Simulation summary

compound; case; theory; remark; maximum pinhole diameter after loss of the most weakly bound molecule [angstrom]; van der Waals surface coverage; D_max of the openings in the layer [angstrom]; average elevation of the molecules' outermost atoms above the surface [angstrom]
clean copper (111) surface; full inhibitor layer of 1,3-diisopropylimidazol-2-ylidene (bound by IiPr → IiPr*), 1.48 nm² slab cell, inhibitor loading 1.3 molecules/nm²; r²SCAN+rVV10; -; 7.0; 0.72; 2.8; 5.4
clean tungsten (110) surface; full inhibitor layer of isopropanol (bound by iPrOH → C3H7O* + ½ H2), 1.48 nm² slab cell, inhibitor loading 4.0 molecules/nm²; r²SCAN+rVV10; -; 2.4; 0.89; 1.3; 4.6
a-SiO2 slab with 4.1 surface OH per nm²; full inhibitor layer of pivalic acid (bound by tBuCOOH + OH* → C5H9O2* + H2O), 1.45 nm² slab cell, inhibitor loading 2.8 molecules/nm²; r²SCAN+rVV10; "one patch of a glass that a learned potential made; the slab has a lower form"; 5.6; 0.78; 2.5; 3.9
a-Al2O3 slab with 7.2 surface OH per nm²; full inhibitor layer of methoxytrimethylsilane (bound by SiMe3(OMe) + H* → SiC3H9* + CH4O), 1.11 nm² slab cell, inhibitor loading 2.7 molecules/nm²; r²SCAN+rVV10; "one patch of a glass that a learned potential made; sensitive to the site; the slab has a lower form; this layer may not form"; 4.6; 0.80; 3.7; 3.8